cubic Y2Sc2C3 (space group I213, cubic) by r2SCAN+rVV10 -> elastic shear modulus 31 GPa, E-modulus 81 GPa
tetragonal Rb2HfO2F2 (space group I4/mmm, tetragonal) by DFT (r2SCAN) -> net spin moment 0.0 μB per atom